Simulation summary

| Formula | Space group | System | Method | Remark | Result |
|---|---|---|---|---|---|
| K₃TaSeTe₃ | R3m, #160 | [11̄00] axis strained uniaxially by +1.6% | revTPSS | - | computed smallest direct gap 1.472 eV |
| ordered MgBr₀.₅I₁.₅ | Pm, #6 | - | HSE06+D3 | - | computed band gap 4.56 eV |
| ordered Ba₀.₂₅Sr₀.₇₅ClBr | I4mm, #107 | - | r2SCAN meta-GGA | - | volume 32.3 Å³ per atom |
| RhAu | I4₁/amd, #141 | - | PBEsol+DMFT | - | largest lasting moment of a d shell in the paramagnet 0.360 μB; largest instantaneous moment of a d shell 1.292 μB; mass enhancement of the quasiparticles 1.399 |
| L12 AlCu₃ | - | - | r2SCAN meta-GGA | - | density of states within about 0.2 eV of the Fermi level 0.288 states/eV per atom; mean Fermi velocity 11.18 10⁵ m/s |
| LiCaCO3F | P-6m2 | - | GGA-PBEsol | - | lowest optical phonon at the zone centre (negative if imaginary) -272.3 cm⁻¹; mean electronic relative permittivity 2.450; long-wavelength refractive index (mean over directions) 1.565; birefringence (extraordinary less ordinary index) -0.143 |
| TiP-type hafnium monophosphide | - | - | r2SCAN meta-GGA | - | density of states within about 0.2 eV of the Fermi level 0.255 states/eV per atom |
| NbFeNiGa | I-4m2 | - | GGA-PBEsol | - | net moment 0.40 μB per atom |
| ordered Ba₀.₂₅Sr₀.₅Ca₀.₂₅Se | P2/m, #10 | - | r2SCAN meta-GGA | - | lowest optical phonon at the zone centre (negative if imaginary) 65.27 cm⁻¹; mean lattice thermal conductivity at 300 K 4.334 W/(m K); mean lattice thermal conductivity at 300 K with a single isotope of each element 4.410 W/(m K) |
| PdPtH₆ | R3̄, #148 | biaxially strained by +0.8% in the (101̄0) plane | GGA-PBEsol | - | lowest optical phonon at the zone centre (negative if imaginary) 103.4 cm⁻¹ |
| BeZn₂CdSeTe₃ | Pm, #6 | - | HSE12 | - | computed band gap 2.06 eV |
| Rb₂AuCl | P4/mmm, #123 | - | r2SCAN meta-GGA | - | lowest optical phonon at the zone centre (negative if imaginary) 53.23 cm⁻¹ |
| Hf3RuIn2 | P4/mmm | - | LAK | - | energy of formation -0.35 eV per atom |
| Ti3MoRu2 | P4/mmm | - | GGA-PBEsol | - | resistivity times mean free path, ρλ (in the basal plane) 7.903 10⁻¹⁶ Ω m²; resistivity times mean free path, ρλ (along c) 12.93 10⁻¹⁶ Ω m²; Poisson's ratio (Hill average) 0.320; longitudinal speed of sound in a polycrystal 6.311 km/s; transverse speed of sound in a polycrystal 3.246 km/s; elastic Debye temperature 443.6 K |
| diarsenic triselenide (As₂Se₃) | P3̄m1, #164 | biaxially strained by +1.6% in the (0001) plane | r²SCAN+D3(BJ) | without LO-TO splitting | top optical phonon 250 cm⁻¹ |
| osmium tetraphosphide (OsP₄) | C222₁, #20 | - | GGA-PBEsol | - | lowest optical phonon at the zone centre (negative if imaginary) 128.7 cm⁻¹ |